crystal  symmetry  system  method  remark  result
a shorted capacitor of polar (Pca21) Hf0.5Zr0.5O2 (111) between Pt(111) electrodes  -  6 cation planes thick, ordered alloy, fcc Pt strained to fit the film, abrupt single-domain model, polarization counted from cubic fluorite, with 1/2 O added for each outermost cation at its top interface, at the top electrode  PBEsol on r2SCAN+rVV10 geometries  the same calculation in r2SCAN+rVV10 missed its lab check; an electrode reconstructed; includes any change in the interface's bonding  electron barrier with polarization pointing away from the electrode minus that with it pointing toward the electrode -0.36 eV
Rh  Fm-3m  in tension along [221], other stresses relaxed  DFT (r2SCAN)  -  Cauchy stress at 1% tensile strain 4.38 GPa; Cauchy stress at 2.5% tensile strain 10.2 GPa; Cauchy stress at 5% tensile strain 17.8 GPa; Cauchy stress at 7.5% tensile strain 22.3 GPa
hydroxylated monoclinic HfO2(-111), with 2.3 terminal OH and 2.3 bridging OH per nm²  -  F atom (bonded to Ti; accepting an H bond from O; one of 2 alike) of intact adsorbed TiF4, coverage 0.76 per nm²  r2SCAN on r2SCAN+rVV10 geometries  -  F Bader charge (ground state) -0.66 e; Q_Bader of F (final state, incl. core-hole charge) 0.03 e; increase in the adsorbate's Bader electron population with the core hole (an overestimate of the charge transfer) 0.29; range (max − min) of F 1s shifts over like atoms in the initial-state approximation 0.07 eV
bixbyite diindium trioxide  -  cadmium incorporated on the indium sublattice, charge 0, spin 1/2, on the In site with 6 O at a mean 2.19 Å, about C2 symmetry, nucleus: In with 6 O at 2.14 to 2.23 Å, 4.33 Å from the atom with the most spin, mean of 2 alike  hybrid DFT (HSE06)  the isotropic part lacks core polarization  ¹¹⁵In HFC tensor principal value closest to zero -31.8 MHz; A(¹¹⁵In) principal value (second largest in magnitude) -31.9 MHz; ¹¹⁵In hyperfine A-tensor eigenvalue with the largest absolute value -33.7 MHz